According to r2SCAN+U, Fe6InRh5O18 in P-31m has an energy relative to competing phases of 40 meV/atom. At the r2SCAN level, Ge2NbO6 in C2/m shows an energy relative to competing phases of 47 meV/atom. At the r2SCAN level, Mo7C2 in P2_1/c shows an energy relative to competing phases of 49 meV/atom and a density of states at the Fermi level of 0.53 per eV per atom. At the r2SCAN+U level, LaNiO2 in C2/m shows an energy relative to competing phases of 266 meV/atom. According to r2SCAN, Sn5AlCa in P-3m1 has an energy relative to competing phases of 28 meV/atom and a density of states at the Fermi level of 0.10 per eV per atom. At the r2SCAN level, Rh2Mg3H12 in R3 shows an energy relative to competing phases of -48 meV/atom. According to r2SCAN, Sn2NbTi in Pmm2 has an energy relative to competing phases of 26 meV/atom, an energy of cohesion of 4.65 eV/atom and a density of states at the Fermi level of 0.38 per eV per atom. At the r2SCAN level, Ag2PdMo in P2/m shows an energy relative to competing phases of 33 meV/atom, an energy of cohesion of 3.89 eV/atom and a density of states at the Fermi level of 0.37 per eV per atom.